Computed values

| compound | space group | theory | result |
|---|---|---|---|
| RhPtSi | No. 216 | r2SCAN | atomic volume 15 A^3/atom |
| (N$_{2}$H$_{5}$)$_{2}$(C$_{2}$N$_{8}$) | No. 2 | r²SCAN+rVV10 | hole eff. mass (2° from a) 1.1 m_0; effective mass of holes at 10° to the ab-plane normal 9.6 m_0; m$_{h}$* (9° from b*) 12 m_0 |
| C5H6N6S4 | P-1 | r²SCAN+rVV10 | formation energy 0.1 eV per atom |
| MnPt$_{2}$Au | No. 123 | r2SCAN | magnitude of the Mn spin magnetic moment with spin-orbit coupling 4.17 Bohr magnetons; total spin magnetic moment with spin-orbit coupling 4.49 μB per formula unit |
| Ca3MgSc3Se8 | R-3m | r2SCAN | absorption cross section per unit volume of a small sphere in water from 400 to 700 nm 1.6 μm²/μm³; absorption cross section per unit volume of a small sphere in water from 700 to 1350 nm 2.3 μm²/μm³ |
| double perovskite Ba$_{2}$YReO$_{6}$ | - | HSE06 | theoretical E$_{g}$ (direct) 1.32 eV |
| AgZnInTe$_{3}$ | No. 8 | r²SCAN+rVV10 | conduction-band effective mass along b 0.084 m_0; electron effective mass perpendicular to the ab plane 0.094 m_0; m$_{e}$*[100] 0.10 m_0 |
| Al5P3S3 | Pmm2 | r²SCAN with spin–orbit coupling | r2SCAN gap with SOC 1.99 eV |